{"formula": "singly negative NV defect in zinc-blende SiC with one tin atom in a side position and two in back positions at a strain of (+1.3%, +1.3%, 0%)", "xc": "r²SCAN energies of spin-polarised determinants", "singlet–triplet splitting E(singlet) − E(triplet) [eV]": 0.11}
{"formula": "NV⁻ centre (cap: 3 × Ge) in (−2, −2, +0.5)%-strained 3C-SiC", "xc": "r²SCAN with broken-symmetry determinants", "singlet–triplet splitting E(singlet) − E(triplet) [eV]": 0.21}
{"formula": "NV⁻ defect with cap-site Si and side-site Si in diamond strained by (+2%, −2%, −1.5%)", "xc": "r²SCAN energies of spin-polarised determinants", "singlet–triplet splitting E(singlet) − E(triplet) [eV]": 0.13}